First-principles data

formula; system; functional; remark; isotropic ¹⁷⁷Hf hyperfine coupling a [MHz]; axial ¹⁷⁷Hf hyperfine coupling b (A∥ = a + 2b) [MHz]
baddeleyite-type hafnium(IV) oxide; complex of W on the Hf site and Ba on the Hf site, charge -2, spin 1, about C1 symmetry, nucleus: Hf with 7 O at 2.06 to 2.27 Å, 3.41 Å from the atom with the most spin; r²SCAN on HSE06 geometries; "hardly checked against measurements for such a metal; the isotropic part lacks core polarization"; 5.30; -0.18